Calculated properties

indium(III) arsenide, (110)-oriented slab, ~9 Å thick, outermost As replaced by Sb by HSEsol => E_vac − E_CBM 3.66 eV
B1 zinc(II) oxide, (001) surface, 4.3 Å thick film by PBE+D3(BJ) => surface formation energy 0.95 J/m2